Computed values

tantalum carbide (P6_3mc) was studied in PBE, where its lowest zone-centre optic mode frequency (negative when imaginary) equals 49.22 1/cm.
Within PET-OMAD-S (machine-learned potential), ordered W0.6Mo0.4Si2 (C2/m) is found to have a lowest zone-centre optic mode frequency (negative when imaginary) of 91.52 1/cm.
Within CHGNet 0.3.0 (machine-learned potential), ZnFeNiO4 (Imma) is found to have a lowest zone-centre optic mode frequency (negative when imaginary) of 114.1 1/cm.
TiMo (Cmmm) (+3.6% shear strain between [100] and [010]) was studied in EAM (force field) (remark: doubtful: it relaxed to a cell whose proportions differ from the given one's by over 8%), where its lowest zone-centre optic mode frequency (negative when imaginary) equals 114.6 1/cm.
Within PET-MAD-S 1.6 (machine-learned potential), Ta4NbC5 (R-3m) is found to have a lowest zone-centre optic mode frequency (negative when imaginary) of 74.61 1/cm.
Within PET-OMat-S (machine-learned potential), CaCuGaP2 (I-4m2) is found to have a lowest zone-centre optic mode frequency (negative when imaginary) of 92.81 1/cm.
antimony telluride (R-3m) (+0.75% uniaxial strain along [11-20]) was studied in LDA, where its lowest zone-centre optic mode frequency (negative when imaginary) equals 52.56 1/cm.
Within PBE, ordered InGa0.5Al0.5O3 (P-6m2) (-0.8% uniaxial strain along [0001]) is found to have a lowest zone-centre optic mode frequency (negative when imaginary) of 86.15 1/cm, a mean electronic dielectric constant ε_∞ of 4.274 and a direction-averaged n(0) of 2.067.
Na4MgAg (I422) was studied in PET-OMAD-S (machine-learned potential), where its lowest zone-centre optic mode frequency (negative when imaginary) equals 43.72 1/cm.
Within PBE, ordered Sn0.125Si0.875C (P3m1) is found to have a lowest zone-centre optic mode frequency (negative when imaginary) of 78.12 1/cm.
Within r2SCAN, Cu2PbGeS4 (I-4) (-2.4% biaxial strain in the (001) plane) is found to have a lowest zone-centre optic mode frequency (negative when imaginary) of 35.28 1/cm.
Within PBE, Ga2AlSb3 (I-4m2) is found to have a lowest zone-centre optic mode frequency (negative when imaginary) of 52.98 1/cm.
ScBi2FeO6 (R3) was studied in PET-OMat-S (machine-learned potential) (remark: not the ground state), where its lowest zone-centre optic mode frequency (negative when imaginary) equals 81.74 1/cm.
Within MACE-MPA-0 (machine-learned potential), MgGeSi2O7 (C2) is found to have a lowest zone-centre optic mode frequency (negative when imaginary) of -92.21 1/cm.
Within PBE+D3, ordered HgS0.5Te0.5 (P-4m2) is found to have a lowest zone-centre optic mode frequency (negative when imaginary) of 10.93 1/cm.
Within PBE+D3(BJ), beta-hafnium nitride bromide (R-3m) is found to have a lowest zone-centre optic mode frequency (negative when imaginary) of 81.80 1/cm.
Within r2SCAN, In2Ga3AlSb6 (P3m1) is found to have a lowest zone-centre optic mode frequency (negative when imaginary) of 26.63 1/cm.
YIn2AlN4 (I4/mmm) (at 4 GPa) was studied in PBE, where its lowest zone-centre optic mode frequency (negative when imaginary) equals -288.5 1/cm.
Y2SSe2 (P-6m2) (+2% biaxial strain in the (0001) plane, other dimensions held) was studied in PBEsol, where its lowest zone-centre optic mode frequency (negative when imaginary) equals 41.19 1/cm and its mean electronic dielectric constant ε_∞ equals 6.350.
Within PET-OMat-S (machine-learned potential), hcp platinum is found to have a lowest zone-centre optic mode frequency (negative when imaginary) of 36.14 1/cm.
HfSiC2 (P3m1) was studied in MACE-MPA-0 (machine-learned potential), where its lowest zone-centre optic mode frequency (negative when imaginary) equals 23.00 1/cm.
beta-magnesium arsenide (+2% biaxial strain in the (10-10) plane) was studied in PBEsol, where its lowest zone-centre optic mode frequency (negative when imaginary) equals 104.2 1/cm.
Within PBE, MgZnO2 (R-3m) (+1% biaxial strain in the (0001) plane) is found to have a lowest zone-centre optic mode frequency (negative when imaginary) of 146.5 1/cm, a mean electronic dielectric constant ε_∞ of 4.109, a direction-averaged n(0) of 2.027 and a birefringence Δn (n_e − n_o) of -0.025.
Within MACE-MPA-0 (machine-learned potential), WV5N6 (C2/m) is found to have a lowest zone-centre optic mode frequency (negative when imaginary) of 91.74 1/cm.